Calculated properties

* InGa2SbAs2 (P3m1, no. 156): PBE (remark: doubtful) mean density of states in a window of roughly ±0.4 eV centred on E_F 0.040 states/eV per atom
* TaGeSi (P3212), Sn substituting for Ta, 1 in 9: LAK mean density of states in a window of roughly ±0.4 eV centred on E_F 0.319 states/eV per atom
* Hf8N5 (P-4m2), neutral Hf vacancy (site 2 of 4), 26-atom cell: PBEsol mean density of states in a window of roughly ±0.4 eV centred on E_F 0.442 states/eV per atom
* CoCu4 (C2/m, no. 12), Ni-on-Cu substitution (next to 2 Co and 10 Cu), dopant: Ni, 12.5%: LDA mean density of states in a window of roughly ±0.4 eV centred on E_F 0.799 states/eV per atom, spin polarization ratio near the Fermi energy -53.84 %, net μ_spin per cell 3.187 μ_B, largest atomic spin magnetic moment 1.480 μ_B
* vulcanite cupric telluride (Pmmn, no. 59), neutral vacancy on the Te sublattice, 32-atom supercell: r2SCAN+D3(BJ) mean density of states in a window of roughly ±0.4 eV centred on E_F 0.408 states/eV per atom
* YB6 (Pm-3m), C substituting for B, 8.33% C: r²SCAN mean density of states in a window of roughly ±0.4 eV centred on E_F 0.163 states/eV per atom
* In2Cu (Fm-3m), neutral Cu-on-In antisite, 24-atom cell: PBEsol mean density of states in a window of roughly ±0.4 eV centred on E_F 0.349 states/eV per atom
* Sc3PbC (P4/mmm, no. 123), N-on-C substitution, 12.5% N-doped, at a (001) biaxial strain of -1.5% (ordered structure's axes): PBE mean density of states in a window of roughly ±0.4 eV centred on E_F 0.497 states/eV per atom
* A15 Ti3Ir (Pm-3n): WC mean density of states in a window of roughly ±0.4 eV centred on E_F 1.331 states/eV per atom
* Ti3CN2 (C2/m, no. 12): r²SCAN mean density of states in a window of roughly ±0.4 eV centred on E_F 0.343 states/eV per atom
* TiCuAl4 (I4/mmm, no. 139), Si-on-Al substitution, substitution level 1/16: PBE (remark: doubtful) mean density of states in a window of roughly ±0.4 eV centred on E_F 0.652 states/eV per atom
* ordered W0.75Mo0.25Si2 (C2/m, no. 12), Ga-on-Si substitution (site 1 of 3), substitution level 1/24: PBE mean density of states in a window of roughly ±0.4 eV centred on E_F 0.163 states/eV per atom
* AgCuZn (Imma, no. 74): PBEsol mean density of states in a window of roughly ±0.4 eV centred on E_F 0.338 states/eV per atom
* TiTaSi4 (F222, no. 22), neutral antisite Si on the Ta sublattice, 48-atom supercell: LDA mean density of states in a window of roughly ±0.4 eV centred on E_F 0.349 states/eV per atom
* MoW2N3 (R32), P substituting for N, 1 in 12: PBE mean density of states in a window of roughly ±0.4 eV centred on E_F 0.517 states/eV per atom
* TiTaRu4Al2 (P4/mmm, no. 123): PBEsol (remark: doubtful) mean density of states in a window of roughly ±0.4 eV centred on E_F 0.463 states/eV per atom
* BaPbNb2O6 (Fm-3m): PBEsol mean density of states in a window of roughly ±0.4 eV centred on E_F 0.295 states/eV per atom
* Au3In (Pmmn, no. 59), Cd-on-In substitution, dopant: Cd, 25%: PBE mean density of states in a window of roughly ±0.4 eV centred on E_F 0.313 states/eV per atom
* FeCo2O4 (Imma, no. 74): WC mean density of states in a window of roughly ±0.4 eV centred on E_F 0.717 states/eV per atom, spin polarization ratio near the Fermi energy -75.88 %, largest atomic spin magnetic moment 2.250 μ_B
* Ba2LaCu2TlO7 (Pmm2, no. 25), neutral vacancy on the Cu sublattice, 26-atom supercell: PBEsol mean density of states in a window of roughly ±0.4 eV centred on E_F 0.315 states/eV per atom
* ordered Ta0.2Nb0.8N (P-6m2, no. 187), C-on-N substitution (site 3 of 3), dopant: C, 5%: r²SCAN mean density of states in a window of roughly ±0.4 eV centred on E_F 0.199 states/eV per atom
* SnGe2 (P-3m1, no. 164): LDA (remark: doubtful) mean density of states in a window of roughly ±0.4 eV centred on E_F 0.148 states/eV per atom
* Mo3CrN4 (P-3m1, no. 164), vanadium-on-Cr substitution, substitution level 1/4: PBE mean density of states in a window of roughly ±0.4 eV centred on E_F 0.490 states/eV per atom, spin polarization ratio near the Fermi energy 1.64 %
* NbMoS2Se2 (P3m1), neutral Se vacancy (site 1 of 4), 36-atom cell: rev-vdW-DF2 mean density of states in a window of roughly ±0.4 eV centred on E_F 0.454 states/eV per atom
* delta-molybdenum mononitride (P63mc, no. 186), neutral vacancy on the N sublattice (site 2 of 2), 32-atom supercell: LDA mean density of states in a window of roughly ±0.4 eV centred on E_F 0.413 states/eV per atom
* Hf2Nb2C2PN (I4/mmm, no. 139), neutral vacancy on the P sublattice, 32-atom supercell: PBE mean density of states in a window of roughly ±0.4 eV centred on E_F 0.392 states/eV per atom
* SrCu2Sb2 (P4/nmm, no. 129), neutral antisite Cu on the Sb sublattice (5-fold site), 30-atom supercell: r2SCAN+D3(BJ) mean density of states in a window of roughly ±0.4 eV centred on E_F 0.226 states/eV per atom
* BaSrHfTaO6 (F-43m, no. 216), Sb-on-Ta substitution, substitution level 1/4: PBE mean density of states in a window of roughly ±0.4 eV centred on E_F 0.118 states/eV per atom
* Na4Fe3ZnAs4 (Pmm2, no. 25), Pb-on-As substitution (next to 3 Fe and 1 Zn), dopant: Pb, 25%: PBEsol mean density of states in a window of roughly ±0.4 eV centred on E_F 0.622 states/eV per atom, spin polarization ratio near the Fermi energy -31.30 %, net μ_spin per cell 8.262 μ_B, largest atomic spin magnetic moment 2.726 μ_B
* HfZrSe2Te2 (P2/m), neutral Hf vacancy, 24-atom cell: PBE+D3(BJ) mean density of states in a window of roughly ±0.4 eV centred on E_F 0.324 states/eV per atom
* hcp Re (P63/mmc), W substituting for Re, 1 in 36: r²SCAN mean density of states in a window of roughly ±0.4 eV centred on E_F 0.797 states/eV per atom
* Ge2SiC (P3m1, no. 156), As-on-Ge substitution (3-fold site), substitution level 1/18: PBEsol mean density of states in a window of roughly ±0.4 eV centred on E_F 0.161 states/eV per atom